Calculated properties

* Fe$_{3}$Co (space group P4/mmm), dilute Pd dopant: r²SCAN enthalpy of dissolution per Pd atom -0.03 eV, solution energy of Pd at the solubility limit 0.21 eV, lattice volume change per dissolved palladium atom 6.4 Å³